DFT results

## PtSi(011) surface reaction cyclo[CH(SiH2)CHCHCHCH]* → cyclo[CH(SiH)CHCHCHCH]* + H* (silicon termination, unit cell with b < a < c)
harmonic transition-state theory on RPBE//rev-vdW-DF2 results
remark: the barrier may be too low, as DFT didn't follow the whole path
log₁₀ of the forward rate constant kf (s⁻¹) at 200 °C: 6.1
log₁₀ of the forward rate constant kf (s⁻¹) at 300 °C: 7.3
log₁₀ of the forward rate constant kf (s⁻¹) at 400 °C: 8.2
log10 of the backward rate constant in site⁻¹ s⁻¹ at 300 °C and unit coverages: 4.5

## CH3CH2OH* → CH3CH2O* + H* on Ir(111)
harmonic transition-state theory on rev-vdW-DF2 results
remark: this method missed its lab check on barriers
log₁₀ of the forward rate constant kf (s⁻¹) at 200 °C: 7.0
log₁₀ of the forward rate constant kf (s⁻¹) at 300 °C: 7.9
log₁₀ of the forward rate constant kf (s⁻¹) at 400 °C: 8.6
log10 of the backward rate constant in site⁻¹ s⁻¹ at 300 °C and unit coverages: 8.1
log10 of the reactive sticking coefficient at 300 °C: -2.2

## the reaction MoH2Cp2* + O* → MoH2(Cp)* + cyclo[CH(O)CHCHCHCH]* on Mo(321)
harmonic transition-state theory on optB88-vdW//rev-vdW-DF2 results
remark: the same calculation in rev-vdW-DF2 missed its lab check on barriers; only an estimate, as no saddle converged
log10 of the forward rate constant in s⁻¹ at 200 °C, per site at unit coverages: -12.1
log10 of the forward rate constant in s⁻¹ at 300 °C, per site at unit coverages: -7.7
log10 of the forward rate constant in s⁻¹ at 400 °C, per site at unit coverages: -4.7
log10 of the backward rate constant in site⁻¹ s⁻¹ at 300 °C and unit coverages: -3.2

## reaction Co(tmeda)Cl* + Al(CH3)3Cl* → Co(tmeda)(CH3)Cl* + Al(CH3)2Cl* on Al/Co-terminated CoAl(110), tmeda: tetramethylethylenediamine
harmonic transition-state theory on r²SCAN+rVV10//rev-vdW-DF2 results
remark: the same calculation in rev-vdW-DF2 missed its lab check on barriers; the energy of spin polarization is rev-vdW-DF2's; may be too high, as its change with spin is borrowed; a lower minimum lies just before the saddle; only an estimate, as no saddle converged; the slab's lower magnetic state isn't used
log10 of the forward rate constant in s⁻¹ at 200 °C, per site at unit coverages: 5.1
log10 of the forward rate constant in s⁻¹ at 300 °C, per site at unit coverages: 6.1
log10 of the forward rate constant in s⁻¹ at 400 °C, per site at unit coverages: 6.8

## transformation of surface-bound Ti(NH2)Cl3 into surface-bound Ti(HCl)(NH)Cl2 on the nitrogen/titanium-terminated (100) face of TiN
harmonic transition-state theory on optB88-vdW//rev-vdW-DF2 results
remark: the same calculation in rev-vdW-DF2 missed its lab check on barriers
log₁₀ of the forward rate constant kf (s⁻¹) at 200 °C: -13.1
log₁₀ of the forward rate constant kf (s⁻¹) at 300 °C: -8.1
log₁₀ of the forward rate constant kf (s⁻¹) at 400 °C: -4.6
log10 kb(300 °C) in s⁻¹, backward reaction: 11.1

## dissociation of adsorbed AlH(N(CH3)3) into adsorbed AlH and adsorbed N(CH3)3 on Al/Ni-terminated NiAl(110)
harmonic transition-state theory on rev-vdW-DF2 results
remark: this method missed its lab check on barriers
log₁₀ of the forward rate constant kf (s⁻¹) at 200 °C: 7.0
log₁₀ of the forward rate constant kf (s⁻¹) at 300 °C: 8.1
log₁₀ of the forward rate constant kf (s⁻¹) at 400 °C: 8.9
log10 of the backward rate constant in site⁻¹ s⁻¹ at 300 °C and unit coverages: 8.5

## the reaction CH3CH(CH3)OH* → CH3C(CH3)OH* + H* on Rh(111) precovered with 9.9 CO per nm², 1.01 nm² cell
harmonic transition-state theory on optB88-vdW//rev-vdW-DF2 results
remark: the same calculation in rev-vdW-DF2 missed its lab check on clean surfaces' barriers; the barrier may be too low, as DFT didn't follow the whole path; may be too fast, as any rise to the separated fragments isn't counted
log₁₀ of the forward rate constant kf (s⁻¹) at 200 °C: 5.4
log₁₀ of the forward rate constant kf (s⁻¹) at 300 °C: 6.7
log₁₀ of the forward rate constant kf (s⁻¹) at 400 °C: 7.7

## reaction (CH3)2NNH2* → N(CH3)2* + NH2* on Ru(0001) precovered with 1.9 (EtCp) per nm², 1.59 nm² cell
harmonic transition-state theory on RPBE//rev-vdW-DF2 results
remark: may be too fast, as any rise to the separated fragments isn't counted; the reactant is unbound in this method, so this means little
log₁₀ of the forward rate constant kf (s⁻¹) at 200 °C: 8.9
log₁₀ of the forward rate constant kf (s⁻¹) at 300 °C: 9.7
log₁₀ of the forward rate constant kf (s⁻¹) at 400 °C: 10.2

## the reaction Ni(CH2CHCH2)2* → Ni(CH2CHCH2)(CH2CCH2)* + H* on Si-terminated NiSi2(111)
harmonic transition-state theory on rev-vdW-DF2 results
remark: this method missed its lab check on barriers; the barrier may be too low, as DFT didn't follow the whole path
log₁₀ of the forward rate constant kf (s⁻¹) at 200 °C: -0.3
log₁₀ of the forward rate constant kf (s⁻¹) at 300 °C: 2.2
log₁₀ of the forward rate constant kf (s⁻¹) at 400 °C: 3.9
log10 of the backward rate constant in site⁻¹ s⁻¹ at 300 °C and unit coverages: 3.7
log10 of the reactive sticking coefficient at 300 °C: 0.0

## the reaction CH2CCC* → CH2C* + C2* on Ni/Si-terminated NiSi(111) precovered with 13.0 Si per nm², 1.16 nm² cell
harmonic transition-state theory on r²SCAN+rVV10//rev-vdW-DF2 results
remark: the same calculation in rev-vdW-DF2 missed its lab check on clean surfaces' barriers; the surface itself rearranges
log₁₀ of the forward rate constant kf (s⁻¹) at 200 °C: -1.4
log₁₀ of the forward rate constant kf (s⁻¹) at 300 °C: 1.3
log₁₀ of the forward rate constant kf (s⁻¹) at 400 °C: 3.3
log10 of the backward rate constant in site⁻¹ s⁻¹ at 300 °C and unit coverages: 3.1

## the reaction SiCl* + H* → HCl* + Si* on Ni-terminated δ-Ni2Si(100) (axes b < a < c)
harmonic transition-state theory on rev-vdW-DF2 results
remark: this method missed its lab check on barriers
log10 of the forward rate constant in s⁻¹ at 200 °C, per site at unit coverages: 0.1
log10 of the forward rate constant in s⁻¹ at 300 °C, per site at unit coverages: 2.3
log10 of the forward rate constant in s⁻¹ at 400 °C, per site at unit coverages: 3.9

## reaction Ta((CH3)3CN)(N(CH3)2)3* → Ta((CH3)3CN)(CH3NCH2)(N(CH3)2)2* + H* on Al-terminated Al3Ta(110)
harmonic transition-state theory on rev-vdW-DF2 results
remark: this method missed its lab check on barriers; the barrier may be too low, as DFT didn't follow the whole path
log₁₀ of the forward rate constant kf (s⁻¹) at 200 °C: 0.9
log₁₀ of the forward rate constant kf (s⁻¹) at 300 °C: 3.0
log₁₀ of the forward rate constant kf (s⁻¹) at 400 °C: 4.4
log10 of the backward rate constant in site⁻¹ s⁻¹ at 300 °C and unit coverages: 2.5
log10 of the reactive sticking coefficient at 300 °C: 0.0